DFT results

Compound & Space group & System & Method & Remark & V/N [A^3/atom] \\
\hline
Ga$_2$In$_4$Se$_3$Te$_3$ & P3m1 & (0001) in-plane biaxial strain of +2.4% & HSE06+D3 & - & 32.3 \\
AgCoCu$_5$ & R3m & - & GGA-PBEsol & - & 12.1 \\
As$_2$In$_5$N$_2$Sb & R3m & - & r²SCAN & - & 24.1 \\
Ni$_5$Sn & R32 & in the ferromagnetic phase & HISS & doubtful & 12.7 \\
CoGe$_2$Pb$_3$Sc$_3$ & P$\bar{6}$2m & - & HSE & - & 21.6 \\
Ir2GaB2 & I4/mmm & - & GGA-PBEsol & - & 11.3 \\
SSe$_2$Y$_2$ & C2/m & - & AM05 & - & 27.0 \\
CuGaO$_3$SSr$_2$ & P4/nmm & - & SevenNet-l3i5 (machine-learned potential) & - & 15.1 \\